Computed values

formula  case  method  remark  result
InGaZnO4 (amorphous)  In atom (with a share of the trapped electrons; neighbours O at 2.13, 2.13, 2.15 and 2.34 Å; nearest metal In at 2.92 Å; 5.3 Å from the defect) at interstitial H (charge -1; as a hydroxyl; nearest metals Zn at 2.4 Å, Ga at 2.6 Å, In at 2.6 Å, In at 2.9 Å and Zn at 3.2 Å)  r²SCAN  not checked against measurements; a learned potential made the glass; it may ionize in a larger cell; metals trap two of the electrons, and in HSE06 such forms are almost never as stable as charge +1; includes a lasting rearrangement of the glass; without the cell's charged background, about 0.2 eV higher per unit of positive charge; with the core hole its sign may differ  In 1s binding energy shift in the initial-state approximation, relative to the In mean in the pristine film 0.47 eV; change in the atom's initial-state In 1s binding energy on introducing the defect -0.13 eV
α-cristobalite SiO2 (101) with silanol number α_OH = 4.9 nm⁻² (single silanols)  Ga atom (in C6H19GaHfN3O2; bonded to 2 O, and to 2 O of the surface) of the adsorbed product of the step Ga-O-H* + Hf(NMe2)4 → Ga-O-Hf(NMe2)3* + HNMe2 (earlier: GaMe3 binds at O-H and loses Me as CH4, then H2O replaces the grafted group's Me with OH, releasing CH4 (twice)), θ = 0.61 nm⁻²  r2SCAN ΔSCF on r2SCAN+rVV10 geometries  its lab check passed, but had no case like this; its calibration, in a metal, may not carry over; the product may have lower forms  Ga 2p3/2 core-level binding energy (CLBE, from the surface's pre-adsorption vacuum level, aligned to one measured peak) 1123.73 eV